DFT results

1. amorphous In-Zn oxide (In:Zn = 1:3), O atom (bonded to 1 In and 3 Zn at 1.95 to 2.08 Å) (the lower in coupling of 2 such), defect-free, quenched sample 5: r²SCAN with semicore states (remark: such values missed their lab check; a learned potential made the glass) C_Q (e²qQ/h) of ¹⁷O 1.62 MHz
2. amorphous indium zinc oxide with an atomic In:Zn ratio of 2:1, O atom (bonded to 3 In and 1 Zn; 2.97 Å from the defect) at an O vacancy holding one H (charge -1; as H on metal; the missing O was bonded to 3 In and 1 Zn; nearest metals In at 1.9 Å, In at 2.1 Å, In at 2.6 Å, Zn at 2.7 Å and In at 2.9 Å): LAK on r²SCAN geometries (remark: such values missed their lab check; a learned potential made the glass; it may ionize in a larger cell; metals trap two of the electrons, and in HSE06 such forms are almost never as stable as charge +1; the sign means little, as η is near 1) C_Q (e²qQ/h) of ¹⁷O -3.00 MHz
3. HfCp(NMe2)3 adsorbed on bare β-Si3N4(0001), coverage 0.67 per nm², intact: r²SCAN+rVV10 (remark: partly dissociated, with a bond stretched by over 18%; the surface is metastable, as it has a lower form; at best metastable, as a reacted form is lower in r2SCAN+rVV10) slab deformation energy 3.38 eV, molecular deformation energy on adsorption 7.64 eV, adsorbate-surface interaction energy E_int at the adsorbed geometry -16.89 eV, nonlocal dispersion contribution to the adsorption energy -1.20 eV
4. a-In–Ga–Zn–O with cation ratio In:Ga:Zn = 3:1:2, Zn atom (neighbours O at 1.90, 1.90 and 1.94 Å; H at 1.84 Å; nearest metal Ga at 2.92 Å; 1.84 Å from the defect) at an O vacancy holding two H (charge +2; as one H on metal and a hydroxyl; the missing O was bonded to 1 In and 2 Zn; nearest metals Zn at 1.9 Å, Zn at 2.0 Å, In at 2.1 Å, In at 3.3 Å and Ga at 3.4 Å): LAK on r²SCAN geometries (remark: such values missed their lab check; a learned potential made the glass; the sign means little, as η is near 1) C_Q(⁶⁷Zn) 23.2 MHz, electric-field-gradient (EFG) asymmetry η 0.95
5. the reaction Rh(acac)(CO)2* → Rh(acac)(CO)* + CO* on Rh(111) precovered with 11.4 Al per nm², 1.57 nm² cell, acac: acetylacetonate: optB88-vdW//rev-vdW-DF2 (remark: the same calculation in rev-vdW-DF2 missed its lab check on clean surfaces' barriers; the surface itself rearranges; a bond is so stretched that an adsorbate may be little more than its pieces; it may split as it lands; the layer has a lower arrangement that the search missed; the search may have missed a lower arrangement of the layer) activation energy from the adsorbed reactant 0.72 eV
6. surface step SiCl3OC(CH3)(CHC(CH3)(O))* → acac* + SiCl3* on the Co/Si-terminated CoSi2(110) surface, acac: acetylacetonate: RPBE//rev-vdW-DF2 (remark: only an estimate, as no saddle converged) apparent activation barrier, referenced to the gas-phase reactant 0.87 eV
7. monoclinic ZrO2 (P21/c), Mg on Zr's site next to a vacancy of O, charge -1, spin 1/2, on the O site with 3 Zr at a mean 2.09 Å, about C1 symmetry, nucleus: Zr with 7 O at 2.06 to 2.27 Å, 3.4 Å from the atom with the most spin: PBEsol on HSE06 geometries atomic spin population (Voronoi partitioning) 0.012 electrons
8. wurtzite ZnO (P6_3mc), vacancy–silicon complex (VO–SiZn), net spin 1 μB at charge +3 and 0 μB at charge +2: r²SCAN (remark: one charge is never the lowest (negative U); the pair isn't bound at some charges; such values missed their lab check) structural relaxation energy of the q = +3 state from the atomic positions of the q = +2 state 0.80 eV, SHR in charge state +3, from the geometry of charge state +2 48, effective harmonic phonon energy of the q = +3 potential energy curve in the +3/+2 configuration coordinate diagram 13 meV, structural relaxation energy of the q = +2 state from the atomic positions of the q = +3 state 0.82 eV, SHR in charge state +2, from the geometry of charge state +3 32, effective harmonic phonon energy of the q = +2 potential energy curve in the +3/+2 configuration coordinate diagram 21 meV
9. wurtzite GaN (P6_3mc), tin–cadmium complex (SnGa–CdGa), charge +1, spin 1/2, about Cs symmetry, nucleus: N with 3 Ga at 1.90 to 1.92 Å and 1 Cd at 2.13 Å, 3.57 Å from the atom with the most spin, mean of 2 alike: HSE ¹⁴N principal hyperfine coupling constant (smallest in magnitude) -1.24 MHz, ¹⁴N A-tensor eigenvalue of intermediate magnitude -1.28 MHz, largest-magnitude principal component of the nitrogen-14 hyperfine interaction 7.94 MHz, core-polarization contribution to the ¹⁴N isotropic hyperfine coupling constant -3.05 MHz
10. missing O atom with N added, near the boundary of amorphous SiO2 on amorphous InGaZnO4, 2.2 Å into the amorphous InGaZnO4 from interface 2: r²SCAN (remark: one site in one model; includes a wider rearrangement of the stack; an unsure charge correction; not checked against measurements) binding energy with respect to atomic N (positive = exothermic binding), q = +1 → +1 3.59 eV
11. cubic Y2O3 (Ia-3), N on O's site next to Si on Y's site, charge +4, C1 symmetry, local vibrational mode: the 3rd highest of 6: r²SCAN mode kinetic energy fraction on the defect Si 0.39, squared amplitude of the normalised mass-weighted eigenvector on one O atom at a distance of 1.63 Å from the defect Si 0.26, squared amplitude of the normalised mass-weighted eigenvector on one O atom at a distance of 1.65 Å from the defect Si 0.18, squared amplitude of the normalised mass-weighted eigenvector on one O atom at a distance of 1.62 Å from the defect Si 0.15, tilt of the defect Si atom's oscillation direction away from ⟨110⟩ 16 °
12. reaction Al(CH3CH(CH2)CH3)(iPr-amd)* → Al(CH3CH(CH2)CH3)* + iPr-amd* on Al/Cu-terminated η2-CuAl(001) (axes b < c < a), iPr-amd: N,N'-diisopropylacetamidinate: r²SCAN+rVV10//rev-vdW-DF2 (remark: the same calculation in rev-vdW-DF2 missed its lab check) activation energy from the adsorbed reactant 1.09 eV